## tetragonal TlIO4 (I4_1/a)
DFT-r2SCAN results
Vzz(O): 18.7 ×10²¹ V/m²
electric field gradient asymmetry η at the oxygen nucleus: 0.05
modulus of the oxygen nuclear quadrupole coupling e²Qq/h: 11.6 MHz
position of the highest-frequency peak in the oxygen NQR spectrum: 3.48 MHz

## stannite Cu2HgGeS4
DFT-r2SCAN results
CBM effective mass: 0.10 m_e

## CsGaH4 (Pnma)
r2SCAN shifted to the HSE06 gap results
E_onset (direct absorption, α = 1/μm): 6.10 eV
theoretical E_onset − Eg: 0.15 eV
E_onset (direct absorption, α = 10/μm): 6.36 eV
α at 589 nm (direct transitions only): 0.00 per μm
ideal PCE at 0.5 μm absorber thickness (direct transitions only): 0.0 %

## trigonal scandium titanium tin nitride ScTiSnN (P-3m1)
DFT-r2SCAN results
C11: 247 GPa
C12: 80.4 GPa
C13: 66.5 GPa
C33: 262 GPa
C44: 83.4 GPa
C14: -3.9 GPa

## Cm2WN4 (Fddd)
r2SCAN shifted to the HSE06 gap results
refractive index for 589 nm light polarised parallel to the a-axis: 2.91
refractive index along the b axis at 589 nm: 2.93
nc(589 nm): 2.86

## tetragonal La6CuAg intermetallic (I4/mmm)
DFT-r2SCAN results
average Bader charge of La: 0.45 e
average Bader charge of Cu: -1.31 e
average Bader charge of Ag: -1.42 e

## Pd3Sn2Ge (P21/m)
DFT-r2SCAN results
imaginary part of the dielectric constant due to interband transitions at 3 eV: 12
imaginary part of the dielectric constant due to interband transitions at 5 eV: 7.7

## tetragonal WPd2 intermetallic (I4/mmm)
DFT-r2SCAN results
density of states at the Fermi level with spin-orbit coupling: 0.71 per eV per atom

## hexagonal Sc3NiIr2Sn3 intermetallic (P-62m)
DFT-r2SCAN results
occupation n_3d per Sc atom: 1.9
normalized first moment of the occupied Sc 3d projected density of states about EF: -2.34 eV
occupation n_3d per Ni atom: 8.9
normalized first moment of the occupied Ni 3d projected density of states about EF: -2.25 eV
occupation n_5d per Ir atom: 8.1
normalized first moment of the occupied Ir 5d projected density of states about EF: -2.67 eV

## triclinic CsLiN2H4S2O6 (P-1)
DFT-r2SCAN results
incompressibility: 19 GPa

## monoclinic C4H10INO (P2_1/c)
r2SCAN + SOC results
SOC-induced valence-band spin splitting: 0.00 meV
linear spin-splitting coefficient for holes: 0.00 eV Å
spin splitting of the conduction band: 0.00 meV
spin-splitting coefficient αCB: 0.00 eV Å

## CsNaCeSe3 (P21/m)
r2SCAN+rVV10 results
ΔE(VB1–VB2): 0.00 eV

## monoclinic silver palladium fluoride Ag2PdF5 (C2/c)
DFT-r2SCAN results
C46: -4.1 GPa

## cubic potassium tin oxide K2Sn2O3 (I2_13)
GW (G0W0@r2SCAN) results
theoretical energy gap: 2.62 eV

## monoclinic yttrium ruthenium silicide Y3Ru2Si4 (C2/m)
DFT-r2SCAN results
imaginary part of the dielectric constant due to interband transitions at 3 eV: 12
imaginary part of the dielectric constant due to interband transitions at 5 eV: 8.7

## tetragonal Zr2ON2 (I4/mmm)
DFT-r2SCAN results
r2SCAN gap without SOC: 2.04 eV

## monoclinic Ba3Pt2Zn4 intermetallic (C2/m)
DFT-r2SCAN results
cell volume per atom: 26.2 Å^3/atom

## monoclinic La4SiBiTe2 (P2/m)
r2SCAN+rVV10 results
unscreened Drude plasma frequency ħω_p: 3.02 eV
minimum principal-axis bare plasma energy ħω_p,min: 2.95 eV
lowest-energy plasmon: 0.82 eV
spectral width of the transmission window above the plasmon: 0.14 eV
solar absorptance at zero transmittance: 65 %
daylight transmittance of a 10 nm film: 45 %

## hexagonal yttrium nickel boride YNi2B (P6_222)
DFT-r2SCAN results
Vzz(B): 0.75 ×10²¹ V/m²
electric field gradient asymmetry η at the boron nucleus: 0.68
modulus of the boron nuclear quadrupole coupling e²Qq/h: 0.733 MHz
position of the highest-frequency peak in the boron NQR spectrum: 0.394 MHz

## trigonal silver copper tin fluoride AgCuSnF6 (P-31c)
DFT-r2SCAN results
average Bader charge of Ag: 0.83 e
average Bader charge of Cu: 0.89 e
average Bader charge of Sn: 2.79 e
average Bader charge of F: -0.75 e

## triclinic C19H15FeNO3 (P-1)
r2SCAN + SOC results
SOC-induced valence-band spin splitting: 0.00 meV
linear spin-splitting coefficient for holes: 0.00 eV Å
spin splitting of the conduction band: 0.00 meV
spin-splitting coefficient αCB: 0.00 eV Å

## cubic Cs2KAsCl6 (Fm-3m)
DFT-r2SCAN results
r2SCAN gap without SOC: 3.71 eV

## tetragonal lanthanum magnesium gallium germanide LaMg2GaGe (I4mm)
DFT-r2SCAN results
Vzz(Ge): 7.15 ×10²¹ V/m²
electric field gradient asymmetry η at the germanium nucleus: 0.00
modulus of the germanium nuclear quadrupole coupling e²Qq/h: 33.9 MHz
position of the highest-frequency peak in the germanium NQR spectrum: 5.65 MHz

## Th2FeB10 (Pbam)
DFT-r2SCAN results
imaginary part of the dielectric constant due to interband transitions at 0.5 eV: 36
imaginary part of the dielectric constant due to interband transitions at 0.75 eV: 25
imaginary part of the dielectric constant due to interband transitions at 1 eV: 20
imaginary part of the dielectric constant due to interband transitions at 1.25 eV: 12
imaginary part of the dielectric constant due to interband transitions at 1.5 eV: 10
imaginary part of the dielectric constant due to interband transitions at 2 eV: 12